DFT results

According to an optimally tuned hybrid (PBE-based, with a spin-orbit correction), pyrochlore yttrium dititanate (space group Fd3̄m) has a calculated E_g,dir − E_g,fund (OT hybrid functional) of 0.00 eV.

According to r²SCAN+rVV10, vacancy-ordered double perovskite cesium hexaiodoplatinate(IV) has a ρ_calc of 5.58 g cm⁻³, an E_hull (compound itself excluded from the hull) of -77 meV atom⁻¹ and a cohesive energy of 2.79 eV/atom.

At the DD-r²SCANH with spin-orbit coupling level, Cs₂PdSe₂ (space group Immm) shows a calculated band gap of 2.2 eV.

According to PBEsol, Reuss's bound at 300 K, NbZnSb (space group P4/nmm) has a Reuss-averaged bulk modulus at room temperature (PBEsol) of 111.7 GPa.

At the DFT (r2SCAN) level, V₂Os (space group P3̄m1) shows a largest local moment of 0.46 μB, a J_s of 0.02 T, an absolute spin polarisation at the Fermi level of 29 % and an energy of the lowest non-ferromagnetic order relative to the ferromagnetic state of 2 meV per magnetic atom.

At the r²SCAN, for the best-conducting or the mean polarisation level, AlB2-type scandium diboride shows an energy ħω_pl of the lowest plasma resonance (highest-conductivity or mean polarisation) of 1.39 eV.

At the DFT (r2SCAN) level, PbP (space group P6̄m2) shows a ρ_calc of 5.84 g cm⁻³, an E_hull (compound itself excluded from the hull) of 47 meV atom⁻¹ and a cohesive energy of 3.10 eV/atom.

At the DFT (r2SCAN) level, ordered Sr₀.₅Ca₃.₅Pd (space group Fm3̄m) shows a ρ_calc of 2.58 g cm⁻³, an E_hull (compound itself excluded from the hull) of 40 meV atom⁻¹, a cohesive energy of 2.76 eV/atom and a DOS at the Fermi level of 0.55 per eV per atom.